DFT results

| crystal | symmetry | theory | density of states at the Fermi level with spin-orbit coupling [per eV per atom] |
|---|---|---|---|
| Y2Pt4AgGe3 | P-4m2 | r2SCAN | 0.65 |
| ruthenium bismuth arsenide RuBiAs | P2₁/c, no. 14 | r2SCAN | 0.49 |
| intermetallic Ta₃Nb₃Au | P1̄, no. 2 | r2SCAN | 0.85 |
| tantalum digermanide | I4/mmm, no. 139 | r2SCAN | 0.24 |